| Compound | Case | Method | Remark | Result |
|---|---|---|---|---|
| Ge(111), with one H on each top Ge atom | etch step (*Ge)GeF3 + HF(g) + H2O(g) → *GeH + GeF4(g) + H2O(g) (HF breaking the last Ge-Ge back bond, with H2O as the proton's relay; once the site has reacted with 2 HF), 1.25 nm² cell | r²SCAN+rVV10 | its k-points omit Γ, so the gap may be too wide | vacuum-aligned HOMO level of the starting slab -5.44 eV; vacuum-aligned LUMO level of the starting slab -3.98 eV |
| amorphous Si₂N₂O surface bearing 1.7 NH₂ groups, 3.4 OH groups and 3.4 NH groups per square nanometer | etch step (*NH)2(*O)SiF + HF(g) + NH3(g) → (*NH)2SiF2 + *OH + NH3(g) (HF breaking the Si-O back bond, with NH3 as the proton's relay), cleaving the 1.64 Å bond of the Si initially bound to F, O, N and N at 1.59, 1.64, 1.69 and 1.71 Å, respectively, 1.18 nm² slab cell | r²SCAN+rVV10 | one patch of a glass that a learned potential made; one site of one small amorphous model; the surface is metastable, as it has a lower form | vacuum-aligned HOMO level of the starting slab -5.53 eV; vacuum-aligned LUMO level of the starting slab -1.09 eV |
| otherwise saturated H/Si(001)-(2×1) surface | reaction F* + H* → HF(g) (recombinative desorption) at facing atoms of two dimer rows (Ge-F and Ge-H), simulation cell of area 2.36 nm² | r²SCAN+rVV10 | a state with two lone dangling bonds may have a lower, spin-polarized form; its k-points omit Γ, so the gap may be too wide | energy of the slab's highest occupied state with respect to vacuum after reaction and desorption of any gaseous byproduct -5.12 eV; vacuum-aligned lowest empty level of the slab after reaction and purge of any gaseous product -4.10 eV |
| Si(110), with one H on each top Si atom | etch step (*Si)(*SiH)SiBr2 + Br2(g) → (*Si)SiBr3 + *SiHBr (Br2 breaking the Si-Si chain bond; once the site has reacted with 1 HBr), 1.25 nm² cell | r²SCAN+rVV10 | its k-points omit Γ, so the gap may be too wide | vacuum-aligned HOMO level of the starting slab -5.57 eV; vacuum-aligned LUMO level of the starting slab -3.58 eV |
| α-cristobalite SiO2(101) with 4.9 single silanols per nm² | reaction O-AlEt2* + H2O2 → O-AlEt(OOH)* + C2H6 (co-reactant's ligand exchange; following O-H* + AlEt3 → O-AlEt2* + C2H6; the grafted Al is bonded to one O and one OH of the surface), 1.63 nm² cell | r²SCAN+rVV10 | - | vacuum-referenced highest occupied level of the unreacted slab -5.91 eV; E_LUMO − E_vac of the slab before reaction -1.64 eV; Δμ_⊥ per cell (TS minus unreacted surface, positive toward vacuum) 0.25 e Å |
| β-Si3N4(0001) with 6.0 NH2 and 6.0 NH per nm² | reaction N-H* + AlMe2Cl → N-AlMe2* + HCl (first ligand exchange), 1.50 nm² cell | r²SCAN+rVV10 | - | vacuum-referenced highest occupied level of the unreacted slab -4.24 eV; E_LUMO − E_vac of the slab before reaction -0.54 eV; energy of the slab's highest occupied state with respect to vacuum after reaction and desorption of any gaseous byproduct -4.85 eV; vacuum-aligned lowest empty level of the slab after reaction and purge of any gaseous product -0.99 eV |